- MoWTe4 in Pmn21, nanosheet, 1L: PBE+D3(BJ) mean distance to the nearest neighbour 2.735 Å, height between the outermost atoms 4.163 Å, lattice constant a 3.426 Å, lattice constant b 6.270 Å
- NiCoSi4 (101) in P4/mmm, t_film = 12.3 Å: PBEsol mean distance to the nearest neighbour 2.285 Å, distance between the film's outermost nuclei 10.60 Å, shortest distance between two atoms 2.254 Å
- iron monoboride (110) in I41/amd, t_film = 6.2 Å: PBEsol mean distance to the nearest neighbour 1.900 Å, distance between the film's outermost nuclei 5.012 Å, shortest distance between two atoms 1.747 Å
- PtAsBr in P3m1, nanosheet, N = 3 layers: PBE+D3(BJ) mean distance to the nearest neighbour 2.550 Å, height between the outermost atoms 14.96 Å, mean spacing of the layers 5.952 Å
- Ga2Li3 (0001) in R-3m, t_film = 13.8 Å: PBEsol mean distance to the nearest neighbour 2.620 Å, distance between the film's outermost nuclei 12.52 Å, shortest distance between two atoms 2.573 Å
- NbTa2HfC4 (010) in C2/m, t_film = 6.3 Å: r2SCAN mean distance to the nearest neighbour 2.111 Å, distance between the film's outermost nuclei 4.734 Å, shortest distance between two atoms 2.040 Å
- GaInSb2 (11-20) in P3m1, t_film = 6.7 Å: PBEsol mean distance to the nearest neighbour 2.683 Å, distance between the film's outermost nuclei 5.096 Å, shortest distance between two atoms 2.620 Å
- PdIrGe (100) in P4/nmm, t_film = 7.8 Å: PBE mean distance to the nearest neighbour 2.478 Å, distance between the film's outermost nuclei 6.005 Å, shortest distance between two atoms 2.467 Å
- WNbO4 (100) in P-421m, t_film = 7.4 Å: PBEsol mean distance to the nearest neighbour 1.933 Å, distance between the film's outermost nuclei 7.575 Å, shortest distance between two atoms 1.863 Å
- Co2GeSi (001) in P21, t_film = 13.5 Å: r2SCAN mean distance to the nearest neighbour 2.289 Å, distance between the film's outermost nuclei 12.77 Å, shortest distance between two atoms 2.203 Å
- HfTiSi4 in P2/c, (001) surface, 9.0 Å film: PBEsol mean distance to the nearest neighbour 2.511 Å, distance between the film's outermost nuclei 7.880 Å, shortest distance between two atoms 2.393 Å
- ZnTe in F-43m, (110) surface, 15.0 Å film: PBEsol mean distance to the nearest neighbour 2.599 Å, distance between the film's outermost nuclei 13.25 Å, shortest distance between two atoms 2.571 Å
- ThSbTe in P4/nmm, (100) surface, 4.4 Å film: r2SCAN mean distance to the nearest neighbour 3.176 Å, distance between the film's outermost nuclei 3.506 Å, shortest distance between two atoms 3.148 Å
- MoNbSe4 in Cm, nanosheet, 1L: PBE+D3(BJ) mean distance to the nearest neighbour 2.552 Å, height between the outermost atoms 3.384 Å, lattice constant a 3.362 Å, lattice constant b 5.824 Å
- tiemannite (mercury selenide), (110) surface, t_film = 8.9 Å: PBE mean distance to the nearest neighbour 2.626 Å, distance between the film's outermost nuclei 7.094 Å, shortest distance between two atoms 2.625 Å
- PdPtSi2 (010) in Pmc21, t_film = 6.1 Å: PBE mean distance to the nearest neighbour 2.390 Å, distance between the film's outermost nuclei 4.755 Å, shortest distance between two atoms 2.359 Å
- SnGeO4 in P21/c, (001) surface, 5.1 Å film: PBEsol mean distance to the nearest neighbour 1.864 Å, distance between the film's outermost nuclei 4.213 Å, shortest distance between two atoms 1.781 Å
- indium monotelluride in P63/mmc, nanosheet, 1L: PBE+D3(BJ) mean distance to the nearest neighbour 2.825 Å, height between the outermost atoms 5.607 Å, lattice constant a 4.312 Å
- TaNbC2 in P-6m2, (11-20) surface, 7.6 Å film: PBEsol mean distance to the nearest neighbour 2.129 Å, distance between the film's outermost nuclei 5.938 Å, shortest distance between two atoms 2.025 Å
- Sn2InAu, slab cut parallel to the (110) plane, around 7 Å in thickness, indices relative to the ordered structure's axes, outermost In exchanged for Ag: PBEsol mean distance to the nearest neighbour 2.882 Å, height between the outermost atoms 5.144 Å, distance from a replaced site to the nearest atom of the rest of the film 2.883 Å
- FeB-type hafnium monosilicide (100), t_film = 13.6 Å: PBEsol mean distance to the nearest neighbour 2.546 Å, distance between the film's outermost nuclei 12.02 Å, shortest distance between two atoms 2.418 Å
- Sr2FeO3Cl in P4/nmm, (100) surface, 5.8 Å film: PBEsol (remark: not the ground state) mean distance to the nearest neighbour 2.211 Å, distance between the film's outermost nuclei 4.064 Å, shortest distance between two atoms 1.841 Å
- Pb3STe2 (10-10) in P-3m1, t_film = 11.7 Å: PBE mean distance to the nearest neighbour 3.000 Å, distance between the film's outermost nuclei 10.75 Å, shortest distance between two atoms 2.798 Å
- dhcp aluminum (10-10), t_film = 4.9 Å: PBE mean distance to the nearest neighbour 2.762 Å, distance between the film's outermost nuclei 3.186 Å, shortest distance between two atoms 2.754 Å